Task: estimate the rev-vdW-DF2 result for the band of the rock of CH3 bonded to Si (mixed with the antisymmetric Si-C stretch of CH3 bonded to Si; the 3rd highest in wavenumber of 3 such; 2 modes per cell) at the reacting site before the step O-SiMe3* + AlMe3 → O-AlMe2* + SiMe4 (earlier: SiMe3(NMe2) binds at O-H and loses NMe2 as HNMe2) on (101) surface of α-cristobalite SiO$_2$ with 4.9 Q³ silanols/nm² (in-plane cell area of 1.6 nm²) (remark: not checked against measurements; less sure, as it couples to atoms that were held).
Answer: infrared intensity per cell for polarization perpendicular to the surface 0.4 km/mol

Q: What does rev-vdW-DF2 give for the band of the bend of GeH bonded to three Si (2 modes per cell) at the reacting site after the step H2O(g) → OH* + H* (at neighbouring atoms of two dimers in one row (bare Ge and bare Ge)) on bare silicon (001) surface with a 2×1 reconstruction (in-plane cell area of 2.4 nm²) (remark: not checked against measurements; the product may have lower forms)?
A: The infrared intensity per cell for polarization perpendicular to the surface is 0.0 km/mol.